HF adsorbate on Si–CH3-functionalized α-cristobalite SiO2(101) (Si–CH3: 4.9 nm⁻²), molecular adsorption, coverage 0.61 nm⁻² / r2SCAN+rVV10 / shortest H···O hydrogen-bond distance (adsorbate F-H donor) 1.75 Å / largest adsorption-induced change in F-H bond length 0.021 Å
clean Ru(0001), reaction [C5H14NSi]* + RuCp2 → C5H5* + [C5H14NSi]Ru(C5H5)* (RuCp2 = bis(cyclopentadienyl)ruthenium) at a full inhibitor layer of (dimethylamino)trimethylsilane (bound by SiMe3(NMe2) → SiC5H14N* + ½ H2; 1.9 per nm²), 1.57 nm² periodic slab model / r2SCAN+rVV10 (remark: not checked against measurements; from a constrained structure, not a true saddle) / transition-state energy relative to the separated reactants 2.82 eV / transition-state energy relative to the adsorbed state 3.38 eV
gas-phase reaction MoH2Cp2 + Si(OSiH3)3 → MoHCp2 + SiH(OSiH3)3, second reactant: a molecular model of an E′ centre, which is a threefold Si with an unpaired electron; surface modeled: silica / PW6B95-D3(BJ)//ωB97X-D3(BJ) (remark: not checked against measurements) / heat of reaction ΔH at 298 K -127.2 kJ mol⁻¹
Mo_S in freestanding 1L MoS2 (2H phase, biaxial strain ε = +2%) / dielectric-dependent range-separated hybrid r2SCAN (remark: such values missed their lab check) / (+1/0) charge transition level above the VBM 0.59 eV / (+1/0) charge transition level below the CBM 1.64 eV / ε(+1/0) vs. vacuum -5.91 eV / (0/−1) charge transition level above the VBM 1.59 eV / (0/−1) charge transition level below the CBM 0.65 eV / ε(0/-1) vs. vacuum -4.91 eV
amorphous InGaZnO_x (In/Ga/Zn molar ratio 3/1/1), In atom (bonded to 5 O at 2.07 to 2.20 Å), defect-free, melt-quenched sample 1 / r²SCAN (remark: such values missed their lab check, which had only other elements; a learned potential made the glass) / C_Q (e²qQ/h) of ¹¹⁵In 199 MHz / η (EFG) 0.27
otherwise hydrogen-saturated 2×1 silicon (001) surface, band of the umbrella of SiH3 bonded to Ge (mixed with the umbrella of SiH3 bonded to Si; one mode per cell) at the reacting site after the step Si2H6(g) → SiH3* + SiH3* (at neighbouring atoms of two dimers in one row (bare Si and bare Ge)), slab model with a cell area of 2.4 nm² / PBEsol (remark: not checked against measurements; the product may have lower forms) / surface-normal component of the infrared intensity per cell 6.5 km/mol
YPd2Sn (No. 225), crystal structure from r2SCAN / PBEsol + Boltzmann transport with a constant mean free path (remark: the same calculation in r2SCAN missed its lab check; the lattice has imaginary phonons at 295 K in one or more functionals) / ordinary R_H (295 K, B → 0) 3.11 ×10⁻¹⁰ m³/C
reaction GaCl⁺(g) → Ga(g) + Cl⁺(g) / ωB97M-V//ωB97X-D3(BJ) (remark: not checked against measurements) / dissociation energy (T = 0 K) 7.81 eV